PBEsol ΔSCF on r²SCAN+rVV10 geometries run on bare Ru(0001), Si atom (bonded to N and 3 C) of intact adsorbed trimethyl(pyrrolidino)silane, coverage 0.99 per nm² (remark: not checked against measurements; the hole is probably overscreened in this small cell) finished: core-level Si 2p3/2 binding-energy shift (relative to Si bonded to N and 3 C in gaseous SiMe3(NC4H8), after adding the adsorbate-free surface's work function) = 0.43 eV
harmonic transition-state theory on optB88-vdW//rev-vdW-DF2 run on the reaction CH3OH* → CH3* + OH* on Si-terminated PtSi(011) (axes b < a < c) (remark: the same calculation in rev-vdW-DF2 missed its lab check on barriers) finished: log10 of the forward rate constant in s⁻¹ at 200 °C = 6.9, log10 of the forward rate constant in s⁻¹ at 300 °C = 8.1, log10 of the forward rate constant in s⁻¹ at 400 °C = 9.0, log10 kb (s⁻¹ per site, unit coverages) at 300 °C = -14.3, log10 of the fraction of gas-phase collisions with the surface that lead to reaction at 300 °C = -1.6
PBE0-D3(BJ)//ωB97X-D3(BJ) (ωB97X-V for some structures) run on gas-phase protolysis Ni(tmeda)Cl2 + HCOOH → Ni(tmeda)(HCOO)Cl + HCl, tmeda: tetramethylethylenediamine (remark: the same calculation in ωB97M-V missed its lab check on transition metals' reaction enthalpies) finished: 298 K reaction enthalpy = 27.7 kJ mol⁻¹
scalar-relativistic ωB97M-V run on Si + W system (two neutral atoms in free space), lowest electronic state found, head-on collision, by centre-of-mass energy (remark: not checked against measurements) finished: apsis of the collision at 300 eV = 0.795 angstrom, apsis of the collision at 1000 eV = 0.562 angstrom, apsis of the collision at 3000 eV = 0.3934 angstrom
r²SCAN with HSE06 band edges + a polaron self-interaction correction run on rhombohedral BaTiO3 [R3m], F on O's site (remark: the host's gap is unsure; this method missed its lab check) finished: ε(0/+) − Ev = 3.53 eV, donor ionization energy (0/+) = 0.43 eV
B3LYP-D4/C-PCM with no outer waters run on TiOF₂(OH)₂²⁻ (aq), distorted square pyramidal, singlet finished: highest harmonic vibrational frequency = 3814 cm-1
rev-vdW-DF2//r²SCAN+rVV10 run on initially clean, siloxane-terminated α-quartz SiO₂(0001) with 7.0 O/nm² replaced by Cl (2 Cl per O), removal of one surface atom as SiCl4(g), 1.44 nm² cell (remark: not checked against measurements; a rebuilt layer, which a real surface needn't reach; an upper bound) finished: removal energy at the easiest site found, with any ligands taken from the surface = 3.44 eV
r²SCAN+rVV10//rev-vdW-DF2 run on splitting of chemisorbed CFCCHC(CF₂)O into adsorbed CF₂CCHCCF and an oxygen adatom on Al-terminated θ-CuAl₂(001) (remark: not checked against measurements) finished: reaction energy E_rxn, non-interacting separate adsorbates = -1.19 eV